Computed values

When H_i diffusion in zirconium diboride (space group P6/mmm) is calculated with r²SCAN (remark: not checked against measurements), the activation barrier for 3D migration neglecting zero-point vibrational energy is 1.13 eV and the activation barrier for 3D migration including zero-point vibrational energy is 1.08 eV.
When an O atom (bonded to 2 In and 2 Zn; 3.44 Å from the defect) at interstitial H (charge -1; as H on metal; nearest metals Zn at 1.6 Å, In at 2.0 Å, Zn at 2.5 Å, Zn at 2.5 Å and Ga at 3.0 Å) in amorphous form of InGaZnO4 is calculated with r²SCAN (remark: such values missed their lab check; a learned potential made the glass; usually not the lowest form at this charge), the ¹⁷O QCC (C_Q) is 2.14 MHz and the asymmetry parameter η of the electric field gradient tensor is 0.85.
When Bi incorporated on the Ga sublattice (Bi_Ga) in CuAu-I Ga0.5Al0.5As (ordered alloy) is calculated with DD-RSH-CAM, the zero-phonon line energy E_ZPL for capture of an electron by the defect with charge +1 is 1.08 eV, the Franck–Condon shift for electron capture at charge +1 is 0.16 eV, the average phonon energy for electron capture in charge state +1 is 30 meV, the S (Huang–Rhys, lower bound) for e⁻ capture at q = +1 is 5.2, the classical electron capture barrier for charge state +1 is 1.36 eV and the PL peak position for radiative electron capture by the +1 charge state is 0.93 eV.
When the reaction O-H* + AlCl3 → O-AlCl2* + HCl on methylated amorphous SiO2 with 2.8 Si-CH3/nm² and 1.4 OH/nm² (model of SiOCH) (1.45 nm² surface unit cell) is calculated with optB88-vdW//r2SCAN+rVV10 (remark: r2SCAN+rVV10 missed its lab check on barriers; a lower path may exist; one patch of a glass that a learned potential made; the slab may have a lower form), the E_a from the adsorbed state is 0.69 eV and the saddle-point energy relative to the isolated reactants is -0.73 eV.
We ran rev-vdW-DF2//r2SCAN+rVV10 on the reaction [C4H9S]* + MoO2Br2 → Br* + [C4H9S]MoO2Br at a full inhibitor layer of butanethiol (bound by BuSH → C4H9S* + ½ H2; 5.6 per nm²) on clean TiN(100) (1.78 nm² surface unit cell) (remark: not checked against measurements; from a constrained structure, not a true saddle; the reference layer relaxed to a lower form; the top may be a constrained point on the way into the layer) and found that its saddle-point energy relative to the isolated reactants is 1.70 eV.
When the gas-phase formation of Al(SiH3)(CH3)Cl and SiH3CH3 from Al(CH3)2Cl and Si2H6 by silylation is calculated with PBE0-D3(BJ)//ωB97X-D3(BJ) (remark: not checked against measurements), the activation enthalpy ΔH‡ at 298 K for the singlet pathway from isolated reactants is 116.6 kJ/mol.
We ran r2SCAN on HSE06 geometries on C incorporated on the O sublattice (C_O) in monoclinic zirconia (space group P21/c) (charge +3, spin 1/2, on the O site with 3 Zr at a mean 2.09 Å, about C1 symmetry, nucleus: Zr with 7 O at 2.09 to 2.23 Å, 2.92 Å from the atom with the most spin) (remark: the isotropic part is numerically unsure by about 3 MHz; the isotropic part lacks core polarization; in a test radical the isotropic part was over 25% off the all-electron value) and found that its isotropic ⁹¹Zr HFCC is -7.06 MHz.
We ran r2SCAN+rVV10 on the reaction O-H* + MoO2Cl2 → O-MoO2Cl* + HCl (first ligand exchange) on amorphous HfO2 with 6.7 OH/nm² (surface cell area 1.19 nm²) (remark: one patch of a glass that a learned potential made; the saddle may be that of another motion) and found that its ZPE contribution to the surface reaction barrier E_a, referenced to the adsorbed reactant is -0.13 eV and its ZPE(TS) − ZPE(separated reactants) is -0.08 eV.
When an ordered monolayer of the sulfonic acid C12H26O3S (R-SO3H → RSO3* + H*, R = dodecyl, H* on a surface anion) on bare anatase TiO2(101) (2.58 molecules per nm², 1 per cell) is calculated with optB88-vdW on rev-vdW-DF2 geometries (remark: this kind of calculation missed its lab check; such changes were mostly too negative), the work function change upon coating (vacuum level shift, no band bending) is -0.14 eV.
We ran PBEsol on r2SCAN geometries on an interstitial Bi atom in OSG (SiCOH) with two methyl groups per three Si atoms (charge state +2, E_F at midgap, averaged over the lowest-energy site of each cell) (remark: not checked against measurements; the glass is a bond-switching model) and found that its E_sol vs. bulk Bi is 5.03 eV and its dissolution energy with respect to a free Bi atom is 2.13 eV.
We ran r2SCAN ΔSCF on r2SCAN+rVV10 geometries on a C atom (bonded to 3 H and Si; one of 2 alike) of intact adsorbed SiMe2(NMe2)2 on clean RuAl(110) (at a coverage of 1.00/nm²) (remark: not checked against measurements; the hole is probably overscreened in this small cell) and found that its C 1s XPS chemical shift vs. C bonded to 3 H and Si in BDMADMS vapor with the adsorbate-free surface's work function added is -0.30 eV and its final-state (screening) part of the C 1s shift (relative to C bonded to 3 H and Si in gaseous SiMe2(NMe2)2, after adding the adsorbate-free surface's work function) is -2.07 eV.
We ran r²SCAN on ZrO2 (Pca2₁) doped with Ce at 6.25% of the cation sublattice (film orientation (111), biaxial strain +2%, alloy model: one Zr30Ce2O64 SQS, domain state: single, tensor axes: 1 = long axis, 3 = P direction from the fluorite reference) (remark: not checked against measurements) and found that its piezoelectric stress constant e33 is -1.61 C m⁻², its piezoelectric stress constant e31 is -3.01 C m⁻², its piezoelectric stress constant e32 is -2.25 C m⁻², its piezoelectric stress constant e15 is -0.44 C m⁻² and its piezoelectric stress constant e24 is 0.76 C m⁻².
We ran ωB97M-V//ωB97X-D3(BJ) on gaseous SeH (name: selenium monohydride) (remark: not checked against measurements) and found that its IP_vert is 9.78 eV, its adiabatic ionization energy is 9.77 eV, its vertical EA is 2.07 eV and its vertical detachment energy of the anion is 2.07 eV.
We ran HSE06 on Cl on F's site in alpha-AlF3 (space group R-3c) (remark: the carriers may be the host's own; a charge may not be stable; the host's gap may be too narrow) and found that its ε(+/2+) − E_v is 1.07 eV and its E_c − ε(+/2+) is 9.46 eV.
We ran RPBE//r2SCAN+rVV10 on the reaction RuO4 → RuO3* + O* (dissociative adsorption) on pristine W(110) surface (surface cell area 1.13 nm²) (remark: r2SCAN+rVV10 missed its lab check on barriers; a higher saddle may lie on the way; a lower path may exist; a structure isn't fully relaxed; its electronic state is in doubt; other bonds change too; the path was followed in a higher electronic state; the saddle covers only a later part of the step) and found that its activation energy relative to the initial point of the path is 3.16 eV.
When one niobium atom on an unsupported, defect-free monolayer of 1T-SnS2 is calculated with r2SCAN+rVV10 (remark: this method missed its lab check; may not be converged), the binding energy at the most stable site, relative to the free atom (positive = bound) is 7.53 eV, the energy of the transition state for crossing the sheet, with the free atom as zero is -3.61 eV, the E_f at the lowest-energy site (μ_Nb = bulk Nb) is -0.77 eV and the transition-state energy of through-layer migration, bulk niobium as reference is 3.15 eV.